First-principles data

Hf₂VS₆ (#148), -1.5% (0001) biaxial strain by r2SCAN+D3(BJ) -> total magnetic moment per atom 0.11 μ_B/atom
Mn₃Ir₄Ga (#47), -2.4% (001) biaxial strain by TASK -> total magnetic moment per atom 1.43 μ_B/atom
SrMnF6 (P312) by DD-RSH-CAM -> total magnetic moment per atom 0.38 μ_B/atom
Co₃Ga (#221), -1% (001) biaxial strain by OFR2 -> total magnetic moment per atom 1.02 μ_B/atom
Mn₄PAs₃ (#6), +3.6% [001] uniaxial strain, lateral dimensions fixed by DFT (r2SCAN) -> total magnetic moment per atom 1.14 μ_B/atom
NbMn₂Te₆ (#12), -0.8% (010) biaxial strain by hybrid DFT (HSE06) -> total magnetic moment per atom 0.67 μ_B/atom
NiCoPd₃Al (#187) by TASK -> total magnetic moment per atom 0.49 μ_B/atom
MnNi₃Co₂ (#38) by v2-sregTM -> total magnetic moment per atom 1.33 μ_B/atom
ZnVO3 (C2/c), spins ferromagnetic by DFT (r2SCAN) -> total magnetic moment per atom 0.20 μ_B/atom
Ni₆FeIr (#164) by DFT-PBEsol -> total magnetic moment per atom 0.88 μ_B/atom
CrTiTaC₃ (#44), lattice parameters set to CrZrTaC₃ values by DFT (r2SCAN) -> total magnetic moment per atom 0.43 μ_B/atom
Mn₅Ni (#194) by DFT (r2SCAN) (remark: doubtful) -> total magnetic moment per atom 0.69 μ_B/atom
FeRhPdMn (#119) by DFT (LDA) -> total magnetic moment per atom 0.01 μ_B/atom
NaDySSe (#160) by DFT (r2SCAN) -> total magnetic moment per atom 1.25 μ_B/atom
LuCoF5 (C2/c) by DFT-PBEsol -> total magnetic moment per atom 0.43 μ_B/atom
half-Heusler UPtSn by r2SCAN+SOC -> total magnetic moment per atom 0.64 μ_B/atom
SmAu₂Ge₂ (#139) by DFT (r2SCAN) -> total magnetic moment per atom 1.15 μ_B/atom
GdSH (#129) by BEEF-vdW -> total magnetic moment per atom 2.33 μ_B/atom
TiFe₃Al₂ (#123), -2.4% (001) biaxial strain by DFT-PBEsol -> total magnetic moment per atom 0.21 μ_B/atom
Mn₂Zn₂N (#123), lattice parameters set to Mn₂Cu₂N values by PBEsol+SOC -> total magnetic moment per atom 1.00 μ_B/atom
ScTi₂FeO₆ (#146) by hybrid DFT (HSE06) (remark: doubtful: the run may have ended in a false, metastable or unconverged electronic or spin state) -> total magnetic moment per atom 0.30 μ_B/atom
V₂MoTe₆ (#187) by MS-B86bl -> total magnetic moment per atom 0.22 μ_B/atom
InCrO₂ (#12), +1.5% (010) biaxial strain by DFT (r2SCAN) -> total magnetic moment per atom 0.00 μ_B/atom
ferberite (FeWO₄) by optB88-vdW -> total magnetic moment per atom 0.67 μ_B/atom